DFT results

Experimentally, CaNb2O6 (Pbcn) has a static permittivity of 22.8 (298 K, component 11, at 5-500 kHz). With PBEsol, we obtain for CaNb$_2$O$_6$ (space group C2/m) a static ε$_r$ of 16.